Computed values

We ran r2SCAN on FeB-type TiSi [Pnma, orthorhombic] and found that its volume per atom is 15 Å^3/atom.

When ordered Si₀.₆₂₅Ge₀.₃₇₅ [P4̄3m, cubic] is calculated with MACE-MPA-0 (machine-learned potential), the E_f is 0.0 eV atom⁻¹.

When Ta₇NbC₂N₂ [Pm, monoclinic] is calculated with PET-OMat-S (machine-learned potential), the bulk modulus B0 is 243 GPa.

We ran HSE06@PBE on Bi₃SbSe₂Te₄ [Pm, monoclinic] and found that its calculated Eg^dir is 0.330 eV.

When the (001) surface of NiNbO4 [P2/c] (9.9 Å film) is calculated with r2SCAN+rVV10, the surface energy per unit area is 1.4 J m⁻².

When the (100) face of CaNi₂Si₂ [I4/mmm, tetragonal] (5.9 Å thick film) is calculated with PBEsol, the workfunction is 3.9 eV.

When Cd₂Zn₂S₃Se [P3m1, trigonal] is calculated with HSE06@PBE, the calculated max. energy gap near EF is 2.181 eV and the calculated energy of the lowest unoccupied state relative to the highest occupied state is 2.181 eV.

We ran PBE on a neutral Te-on-As antisite in Ge2As2Te5 [P-3m1] (36-atom cell, from the pure elements) (remark: doubtful: it includes the strain energy of another functional's geometry) and found that its defect formation energy is 0.7 eV.

When TiMo₃C₃N [P3m1, trigonal] is calculated with AM05 (remark: doubtful: it includes the strain energy of another functional's geometry), the excess enthalpy over a mechanical mixture of P6̄m2 TiMo₃N₄ and P6̄m2 TiMo₃C₄ is 11.87 meV/atom.

When the (110) face of MgO (10.5 Å thick film) is calculated with PBE+D3(BJ), the electron affinity is 2.6 eV. When MgO (Fm-3m) is measured, the electron affinity is 0.85 eV.

When a Zn_Al center in ScGaAlInO₆ [R3, rhombohedral] (1/4 substitution) is calculated with LDA, the lattice constant a is 5.130 Å, the unit-cell parameter c is 13.67 Å, the average nearest-neighbor distance at the 6-coordinate dopant site is 2.040 Å and the ΔV_atom/V_atom is 1.208 %.

When Mg₆Al₂ScGaO₁₂ [Pm, monoclinic] is calculated with PBEsol, the me* is 0.35 m_0.

We ran PBE on the (010) surface of Si2N2O [Cmc21] (8.3 Å film) and found that its average nearest-neighbor distance is 1.654 Å, its film thickness (nucleus to nucleus) is 6.996 Å and its minimum nearest-neighbour distance is 1.612 Å.

When a neutral Co_Al center (14-fold site) in Ru₄CoNiAl₆ [Cmmm, orthorhombic] (36-atom supercell, referenced to the pure elements) is calculated with MACE-MPA-0 (machine-learned potential), the defect formation energy is 2.2 eV.

When the (010) face of orthorhombic NiGe [Pnma, orthorhombic] (6.9 Å thick film) is calculated with PBEsol, the workfunction is 4.7 eV.

We ran PBEsol on a neutral Sb-on-I antisite in Ba2SbI [P3m1] (36-atom cell) and found that its total spin magnetic moment of the cell is 2 μB.